DFT results

formula  case  theory  remark  result
otherwise chlorine-terminated Si(001)-2×1 surface  reaction GeH2(g) → GeH2* (addition to dangling bonds; the Ge atom bridges the two sites) at the two atoms of one dimer (bare Si and bare Si), 2.36 nm² cell  r2SCAN+rVV10  its k-points omit Γ, so the gap may be too wide  highest occupied level of the slab relative to the vacuum level before the reaction -6.07 eV; vacuum-referenced LUMO level of the slab prior to the reaction -4.90 eV
α-cristobalite SiO2(101) with 4.9 single silanols per nm²  reaction O-SiH2I* + NH2 → O-SiHI* + NH3 (hydrogen abstraction by a radical; following O-H* + SiH2I2 → O-SiH2I* + HI; the grafted Si is bonded to one O of the surface), 1.63 nm² cell  r2SCAN+rVV10  -  vacuum-referenced highest occupied level of the reacted slab once any volatile product has desorbed -5.68 eV; vacuum-aligned lowest empty level of the slab after reaction and purge of any gaseous product -3.44 eV; change in slab dipole per cell along the outward normal from before to after the step, once any volatile product has left -0.04 e Å